First-principles data

r2SCAN+U run on orthorhombic cobaltic oxide in Pbcn, (2 1 1) facet, treated as non-magnetic finished: surface energy = 2.51 J/m²
r2SCAN+U run on scheelite-type yttrium orthovanadate, (2 1 3) facet finished: surface energy = 1.07 J/m²
r2SCAN run on Al2Te3 in Cc, (010) surface (remark: perhaps lowered by a distortion) finished: surface energy = 0.38 J/m²
r2SCAN+rVV10 run on ZB gallium arsenide, (3 1 1) facet finished: surface energy = 1.04 J/m²; vs experimental value: GaAs (zinc-blende, F-43m): surface energy 0.86 J/m² ((110) face)
r2SCAN run on cubic CaGe3Rh in Pm-3n, (1 1 0) facet (remark: perhaps lowered by a distortion) finished: surface energy = 0.92 J/m²
r2SCAN run on tetragonal GaNSm in P4/nmm, (0 0 1) facet finished: surface energy = 0.93 J/m²
r2SCAN+rVV10 run on triclinic Cd3SnTe5 in P1, (1 0 0) facet (remark: may be polar) finished: surface energy = 0.42 J/m²
r2SCAN run on hexagonal Mg2Be3(PO4)3(OH)·6H2O in P63, (10-10) facet finished: surface energy = 0.58 J/m²
PBEsol run on hexagonal CuSbSc in P63mc, (20-21) facet finished: surface energy = 1.30 J/m²
r2SCAN+rVV10 run on rhombohedral Cs4GeI12Mg3 in R-3m, (10-11) facet finished: surface energy = 0.19 J/m²
r2SCAN run on orthorhombic Ni7Sn6Zr6 in C222, (1 3 1) facet finished: surface energy = 1.82 J/m²
r2SCAN run on triclinic Bi12O28ReRhTa2 in P1, (0 1 -1) facet finished: surface energy = 0.58 J/m²